Simulation summary

compound & symmetry & case & functional & density of states within about 0.2 eV of the Fermi energy [states/eV per atom] \\
\hline
Ca$_{2}$NbSnO$_{6}$ & I4/m, no. 87 & external pressure of 5 GPa & r²SCAN & 0.748 \\